DFT results

| Crystal | Symmetry | Theory | Theoretical band gap [eV] |
|---|---|---|---|
| tetragonal WIr2Zn | P4/mmm, tetragonal | r2SCAN meta-GGA | 0.0 |
| trigonal CsGeSbBr6 | P312, trigonal | HSE06 hybrid DFT | 3.5 |
| cubic Rb3AsS4 | I-43m, cubic | HSE06 hybrid DFT | 3.3 |
| tetragonal Nb5B2P | I4/mcm, tetragonal | r2SCAN meta-GGA | 0.0 |
| orthorhombic TlBaVO4 | Pnma, orthorhombic | HSE06 hybrid DFT | 4.7 |
| monoclinic C7H15NO3 | P2_1, monoclinic | HSE06 hybrid DFT | 6.9 |
| pyrochlore Y2Ge2O7 | Fd-3m | HSE06 hybrid DFT | 5.2 |
| orthorhombic BaSrMgBi2 | Cmc2_1, orthorhombic | HSE06 hybrid DFT | 0.8 |